DFT results

GGA-PBEsol run on monoclinic (P21/c) Hf0.25Zr0.75O2 with La on 6.25% of the cation sites and compensating vacancies on 1.56% of the O sites, stress-free, one quasi-random Zr23Hf7La2O63 cell (remark: not checked against measurements) finished: energy relative to the polar Pca21 phase = -28.7 meV per formula unit
RPBE//rev-vdW-DF2 run on CH3CH2I(a) → CH2CH2I(a) + H(a) on the Rh(111) surface with a preadsorbed chlorine density of 6.0 atoms/nm², supercell area of 1.01 nm² finished: activation barrier from the adsorbed reactant = 1.69 eV, reverse activation barrier from the separately adsorbed products = 0.50 eV, energy of the transition state less that on the clean surface, both relative to the gas = 1.78 eV
LAK on r2SCAN geometries run on amorphous In-Ga-Zn oxide (In:Ga:Zn = 1:1:4), O atom (bonded to 1 In, 1 Ga and 1 Zn; 3.24 Å from the defect) at an O vacancy holding two H (charge +2; as one H on metal and a hydroxyl; the missing O was bonded to 1 In, 1 Ga and 2 Zn; nearest metals Ga at 1.9 Å, Zn at 2.0 Å, In at 2.6 Å, Ga at 3.3 Å and Zn at 3.5 Å) (remark: such values missed their lab check; a learned potential made the glass; the structure isn't a minimum in HSE06) finished: quadrupole coupling C_Q of ¹⁷O = 4.64 MHz
PBEsol on rescaled r2SCAN geometries run on Mo3Al in Pm-3n, no. 223, C trapped at a vacancy of Al, C coordinated by 6 Mo (remark: not checked against measurements) finished: binding energy of interstitial C to the vacancy (positive if they attract, without zero-point energy) = 2.05 eV, binding energy of interstitial C to the vacancy (positive if they attract, with zero-point energy from r2SCAN) = 2.10 eV
r2SCAN+rVV10 run on bare NiO(100), etch step CCl4(g) → CCl3 (on 2 Ni) + Cl (on 1 Ni), where the CCl3 is held only through its Cl, with no bond from its C to the surface (CCl4 breaking its C-Cl bond), 1.38 nm² cell (remark: not checked against measurements; no Hubbard U) finished: adsorption energy before reaction (negative if bound) = -0.85 eV, reaction energy (from the separated reactants to the product) = -0.36 eV, energy of the same dissociation (from the separated reactants to its lowest product found, which may be bonded otherwise than in the equation) = -1.09 eV
HSE06 on r2SCAN+rVV10 geometries run on polar orthorhombic (Pca21) ZrO2 with Nd on 6.25% of the cation sites and compensating vacancies on 1.56% of the O sites, clamped to the polar phase's (111) plane at -2% biaxial strain, in its own lowest orientation, one quasi-random Zr30Nd2O63 cell (remark: not checked against measurements) finished: energy relative to the polar Pca21 film = -0.6 meV per formula unit
DD-PBE0 on HSE06 geometries run on 4H-carborundum, interstitial ruthenium atom (Ru_i), 4H polytype, charge +1, spin 1/2, about Cs symmetry, nucleus: Si with 4 C at 1.84 to 1.88 Å, 4.01 Å from the atom with the most spin (remark: the isotropic part lacks core polarization) finished: isotropic ²⁹Si hyperfine coupling a = -64.8 MHz, axial ²⁹Si hyperfine coupling b (A∥ = a + 2b) = -5.77 MHz
HSE06 ΔSCF on r2SCAN+rVV10 geometries run on (0001)-oriented wurtzite-phase ZnO, surface-hydroxylated to 5.6 bridging OH groups/nm², N atom (in C5H15N2Sn; bonded to 2 C and Sn, and to Zn of the surface) of the adsorbed product of the step O-H* + SnMe(NMe2)3 → O-SnMe(NMe2)2* + HNMe2, areal coverage of 0.92 per square nanometer (remark: not checked against measurements; the slab has an unscreened polarization field; the product may have lower forms) finished: core-level N 1s binding-energy shift (relative to N bonded to 2 C and Sn in gaseous SnMe(NMe2)3) = -1.82 eV
r2SCAN ΔSCF on r2SCAN+rVV10 geometries run on hydroxylated (-111) surface of monoclinic ZrO2 with 4.5 bridging OH groups per nm², C atom (bonded to 2 H, C and Ga; C-C 1.52 Å, C-Ga 2.03 Å) of intact adsorbed GaEt3, areal coverage of 0.75 per square nanometer (remark: not checked against measurements; a bond of the surface opens) finished: core-level C 1s binding-energy shift (relative to C bonded to 2 H, C and Ga in gaseous GaEt3) = -1.14 eV, initial-state part of the C 1s shift (relative to C bonded to 2 H, C and Ga in gaseous GaEt3) = 0.22 eV, final-state (screening) part of the C 1s shift (relative to C bonded to 2 H, C and Ga in gaseous GaEt3) = -1.36 eV
PBEsol ΔSCF on r2SCAN+rVV10 geometries run on bare Ru(0001) slab, O atom (bonded to C and Hf) of intact adsorbed Hf(OEt)4, areal coverage of 0.63 per square nanometer (remark: not checked against measurements) finished: core-level O 1s binding-energy shift (relative to O bonded to C and Hf in gaseous Hf(OEt)4, a mean over 4 such atoms, after adding the adsorbate-free surface's work function) = -0.34 eV
HSE06 run on baddeleyite-type hafnium(IV) oxide, vacancy–tungsten defect pair (Va_Hf–W_Hf), net spin moment: 1 μB for charge -1, 0 μB for charge -2 (remark: one charge is never the lowest (negative U)) finished: mass-weighted displacement ΔQ between the charge states (-1/-2) = 3.34 amu^½ Å, largest displacement of an atom between the charge states (-1/-2) = 0.23 Å
LAK on r2SCAN geometries run on amorphous mixed oxide of indium, gallium and zinc in the atomic proportions 3:2:1, O atom (bonded to 2 In and 2 Zn; 3.62 Å from the defect) at interstitial H (charge +1; as a hydroxyl; nearest metals In at 2.4 Å, In at 2.6 Å, Ga at 3.0 Å, In at 3.1 Å and In at 3.3 Å) (remark: such values missed their lab check; a learned potential made the glass; the sign means little, as η is near 1) finished: quadrupole coupling C_Q of ¹⁷O = 1.44 MHz